compound, functional, remark, result
P63/mmc Zn(0001) on R-3c FeBO3(0001), r²SCAN+rVV10, -, closest atomic contact across the interface 2.04 Å; interfacial dipole -1.97 eV
I41/amd ZrSiO4(100) on P-3m1 La2O3(0001), r²SCAN+rVV10, -, work of separation W_sep 1.85 J m⁻²; closest atomic contact across the interface 2.01 Å; interfacial dipole 1.62 eV
junction between InxAl1−xN (x = 0.1875) and GaN on a (0001) GaN substrate, HSE06+SOC, -, calculated Eg(GaN) 3.22 eV
Fm-3m Cu(111) on Fdd2 Au2O3(110), r²SCAN+rVV10 with HSE06 band edges, this method failed a lab check: a barrier's change between two metals on one substrate, ΦBn 1.39 eV; ΦBp 1.11 eV
orthorhombic BaAu2P4(011) deposited on hexagonal MoSe2(0001), r²SCAN+rVV10 with HSE06 band edges, -, band offset VBM(BaAu2P4) − VBM(MoSe2) 0.649 eV; band offset CBM(BaAu2P4) − CBM(MoSe2) 0.0140 eV
vertical InOCl/GeS heterostructure of monolayers, r²SCAN+rVV10 with HSE06 band edges, this method failed a lab check: barrier for holes, band offset VBM(GeS) − VBM(InOCl) 3.22 eV
rhombohedral Ni3C(10-14)/cubic RuAl(100), r²SCAN+rVV10, -, work of separation W_sep 4.85 J m⁻²; closest atomic contact across the interface 1.97 Å; contact potential difference 0.260 eV
Pm-3n Nb3Ge(111) on R-3m Bi2Te3(0001), r²SCAN+rVV10, this method failed a lab check: work of separation, work of separation W_sep 2.01 J m⁻²